Calculated properties

| Compound | Space group | System | Functional | Result |
|---|---|---|---|---|
| ZrIrZnIn | F-43m, cubic | +2% [110] uniaxial strain | AM05 | DOS near EF (about ±0.2 eV) 0.212 states/eV per atom; mean magnitude of the group velocity on the Fermi surface 2.528 10⁵ m/s |
| RuCuGaAl | F-43m, cubic | lattice parameters set to RuPdGaAl values | r2SCAN | DOS near EF (about ±0.2 eV) 0.429 states/eV per atom; mean magnitude of the group velocity on the Fermi surface 6.654 10⁵ m/s; polarization-averaged intraband plasma energy 6.408 eV; (ρλ)_avg over directions 9.057 10⁻¹⁶ Ω m² |
| InCu | P6_3/mmc, hexagonal | at p = 20 GPa | HSE06 | DOS near EF (about ±0.2 eV) 0.338 states/eV per atom; mean magnitude of the group velocity on the Fermi surface 12.86 10⁵ m/s |
| Zr2S | P6_3/mmc, hexagonal | - | SCAN | DOS near EF (about ±0.2 eV) 0.391 states/eV per atom |
| MnSi2 (manganese disilicide) | Fm-3m, cubic | - | PBEsol+SOC | DOS near EF (about ±0.2 eV) 0.752 states/eV per atom; largest local magnetic moment (spin contribution) 1.605 Bohr magnetons; maximum on-site orbital magnetic moment (absolute value) 0.030 Bohr magnetons |
| Ni2As | Fm-3m, cubic | - | PBEsol | DOS near EF (about ±0.2 eV) 0.864 states/eV per atom; mean magnitude of the group velocity on the Fermi surface 4.353 10⁵ m/s; shear modulus (VRH average) 29.83 GPa; E_VRH 84.61 GPa; stiffness matrix element C11 184.0 GPa; stiffness matrix element C12 166.5 GPa |
| V2Au | C2/m | - | HSE06 | DOS near EF (about ±0.2 eV) 0.630 states/eV per atom; shear modulus (VRH average) 67.94 GPa; E_VRH 181.2 GPa; polycrystalline Poisson's ratio ν (Hill average) 0.333; isotropic aggregate VP 4.883 km s⁻¹; polycrystalline transverse sound velocity 2.441 km s⁻¹ |
| Sr2CdSn3 | Cm, monoclinic | - | vdW-DF-cx | DOS near EF (about ±0.2 eV) 0.400 states/eV per atom |
| Ca6Mg2O | Fm-3m, cubic | - | HSE06 | DOS near EF (about ±0.2 eV) 0.523 states/eV per atom |
| GeMoCSn | P-4m2, tetragonal | - | PBEsol | DOS near EF (about ±0.2 eV) 0.497 states/eV per atom |
| Rh3CuAl4 | P4/mmm, tetragonal | - | SCAN | DOS near EF (about ±0.2 eV) 0.214 states/eV per atom |
| In4NSb3 | Amm2, orthorhombic | - | MS2 | DOS near EF (about ±0.2 eV) 0.295 states/eV per atom |
| Zn5Si | P-62m, hexagonal | - | PBEsol | DOS near EF (about ±0.2 eV) 0.277 states/eV per atom; polarization-averaged intraband plasma energy 8.686 eV; intraband plasma frequency ωp (E ∥ ab) 8.059 eV; Drude ħω_p (c-axis component) 9.821 eV; (ρλ)_avg over directions 7.913 10⁻¹⁶ Ω m²; ρ0λ within the basal plane 8.958 10⁻¹⁶ Ω m² |
| Al4N2PAs | P-42m, tetragonal | - | HSE06 | DOS near EF (about ±0.2 eV) 0.071 states/eV per atom |
| BaRuFeS6 | P-6m2, hexagonal | - | PBEsol | DOS near EF (about ±0.2 eV) 0.338 states/eV per atom |
| HfRuRhIn | F-43m, cubic | - | WC | DOS near EF (about ±0.2 eV) 0.124 states/eV per atom |